DFT results

Within r2SCAN+rVV10, the reaction Si-O + HCl → Si-Cl + H-O of one molecule with one Si-O bond in a-SiO<sub>2</sub> with a low mass density (at one 1.64 Å bond picked for a low product, with the attacked Si bonded to 4 O, and the leaving O to 2 Si at an angle of 134° to the bond, in the product) (remark: the glass is a bond-switching model) is found to have a distance from the attacked Si to the leaving O of 3.60 Å, a distance from the attacked Si to the molecule's Cl of 2.03 Å, a distance from the molecule's Cl to the transferred H of 3.37 Å and a distance from the leaving O to the transferred H of 0.97 Å.